DFT results

formula, system, theory, remark, result
amorphous Ta2O5 with 4.7 OH per nm², "reaction MoCl5 → MoCl4* + Cl* at a full inhibitor layer of butanethiol (bound by BuSH + OH* → C4H9S* + H2O; 3.1 per nm²), 1.27 nm² cell, gas at 10 Pa", transition-state theory on r2SCAN+rVV10, "not checked against measurements; an unconfirmed saddle; one patch of a glass that a learned potential made; other bonds change too; the product can fall back, so it assumes a further step that takes 1 s; the slab has a lower form; with estimated vibrations", "log10(r_net / s⁻¹) per site at 250 °C, competing reactions neglected -5.2; log10(r_net / s⁻¹) per site at 400 °C, competing reactions neglected -6.9; log10(r_net / s⁻¹) per site at 550 °C, competing reactions neglected -8.0"
hydroxylated monoclinic ZrO2(-111) with 4.5 bridging OH nm⁻², "reaction O-H* + HfCpCl3 → O-Hf(C5H5)Cl2* + HCl (HfCpCl3 = trichloro(cyclopentadienyl)hafnium), 1.33 nm² cell, gas at 10 Pa", transition-state theory on HSE06-D3(BJ)//r2SCAN+rVV10, r2SCAN+rVV10 missed its lab check on sticking probabilities; a higher saddle may lie on the way; an unconfirmed saddle; an upper limit; includes a rearrangement of the surface; with estimated vibrations, "log10(r_net / s⁻¹) per site at 150 °C, competing reactions neglected -7.3; log10(r_net / s⁻¹) per site at 250 °C, competing reactions neglected -3.6; log10(r_net / s⁻¹) per site at 350 °C, competing reactions neglected -1.0; log10(r_net / s⁻¹) per site at 450 °C, competing reactions neglected 0.8"
pristine W(110), "reaction [C5H4N]* + Hf(NMe2)4 → NMe2* + [C5H4N]Hf(NMe2)3* (Hf(NMe2)4 = tetrakis(dimethylamido)hafnium) at a full inhibitor layer of pyridine (bound by pyridine → C5H4N* + ½ H2; 4.7 per nm²), 1.48 nm² cell, gas at 10 Pa", transition-state theory on rev-vdW-DF2//r2SCAN+rVV10, "not checked against measurements; from a constrained structure, not a true saddle; the final products' energy is unknown; with estimated vibrations", "log10(r_net / s⁻¹) per site at 150 °C, competing reactions neglected -54.3; log10(r_net / s⁻¹) per site at 250 °C, competing reactions neglected -45.3; log10(r_net / s⁻¹) per site at 350 °C, competing reactions neglected -39.1"
pristine Cu(111), "reaction [C4H9S]* + TaCl5 → Cl* + [C4H9S]TaCl4 at a full inhibitor layer of butanethiol (bound by BuSH → C4H9S* + ½ H2; 6.1 per nm²), less one molecule per cell,, 1.48 nm² cell, gas at 10 Pa", transition-state theory on rev-vdW-DF2//r2SCAN+rVV10, "not checked against measurements; from a constrained structure, not a true saddle; the top may be a constrained point on the way into the layer; with estimated vibrations", "log10(r_net / s⁻¹) per site at 250 °C, competing reactions neglected -7.4; log10(r_net / s⁻¹) per site at 400 °C, competing reactions neglected -5.9; log10(r_net / s⁻¹) per site at 550 °C, competing reactions neglected -5.0"